r2SCAN meta-GGA predicts that F interstitial at the TiSi/Si interface with TiSi(010) ∥ Si(110) (at a coverage of 0.8 × 10¹⁴ atoms cm⁻²) (remark: another sort of site lies lower; the contact is strongly strained; an idealized interface; this method failed its lab check) has an impurity energy at the interface relative to the Si interior of -1.85 eV and an energy to transfer the dopant from the TiSi interior to the interface of -2.95 eV.